Calculated properties

bulk GaF3 (R-3c), etch reaction GaF3(s) + 2 Hdmae(g) → GaF(dmae)2(g) + 2 HF(g) (dmae = 2-dimethylaminoethoxide) | ωB97M-V//r2SCAN+rVV10 (remark: only r2SCAN+rVV10 has a lab check's verdict) | overall reaction energy per atom removed 1.33 eV
fluorinated (-111) surface of monoclinic HfO2 with 18.3 F atoms per nm², reaction Hf* + 4 F* + 2 H2O(g) → Hf vacancy + HfF2(OH)2(g) + 2 HF(g) at a top Hf atom (originally bonded to 6 F; already out on the surface, 6.3 Å from its lattice site), reconstructed surface, 1.31 nm² cell | rev-vdW-DF2//r2SCAN+rVV10 (remark: r2SCAN+rVV10 missed its lab check on which materials etch; the surface has many rebuilt forms, and lower ones may exist; the surface is metastable, as it has a lower form) | overall reaction energy per atom removed 3.02 eV
ScF3(100) at its fivefold site, reaction Sc* + 3 F* + 2 NH3(g) → Sc vacancy + ScF(NH2)2(g) + 2 HF(g) at a top Sc atom (originally bonded to 5 F), 1.62 nm² cell | r2SCAN+rVV10 (remark: this method missed its lab check on which materials etch; includes a rearrangement of the surface; the vacancy's form may be peculiar to r2SCAN+rVV10) | overall reaction energy per atom removed 8.10 eV
SnF4(001), reaction Sn* + 4 F* + 2 CH3SH(g) → Sn vacancy + SnF2(SCH3)2(g) + 2 HF(g) at a top Sn atom (originally bonded to 6 F), 1.65 nm² cell | ωB97M-V//r2SCAN+rVV10 (remark: r2SCAN+rVV10 missed its lab check on which materials etch) | overall reaction energy per atom removed 3.74 eV
crystalline ZrF4 (C2/c), etch reaction ZrF4(s) + 3 H2O(g) → ZrF(OH)3(g) + 3 HF(g) | ωB97M-V//r2SCAN+rVV10 (remark: only r2SCAN+rVV10 has a lab check's verdict) | overall reaction energy per atom removed 4.21 eV